DFT results

Q: What does BLYP give for a neutral S vacancy (next to 2 Ag and 3 Cr) in monoclinic Ag2Cr3TaS8 (space group P2/m) (supercell of 28 atoms) (remark: not the ground state)?
A: The total spin magnetic moment of the cell is 18 μB and the largest on-site spin moment is 2.863 μB.

Q: What does hybrid DFT (HSE06) give for a vanadium substitutional on Mn in tetragonal MnPd5S (space group P4/mmm) (1/4 substitution)?
A: The total spin magnetic moment of the cell is 17.18 μB and the largest on-site spin moment is 4.434 μB.

Q: What does DFT (r2SCAN) give for a Ti substitutional on Y (next to 3 Ca, 12 Mg and 1 Y) in trigonal CaMg8Y3 (space group P3m1) (1/9 substitution) (remark: doubtful)?
A: The total spin magnetic moment of the cell is 1.809 μB and the largest on-site spin moment is 2.156 μB.

Task: estimate the DFT (r2SCAN) result for the neutral S self-interstitial in monoclinic Li2CoGeS4 (space group Pc) (supercell of 32 atoms).
Answer: total spin magnetic moment of the cell 10 μB and largest on-site spin moment 2.399 μB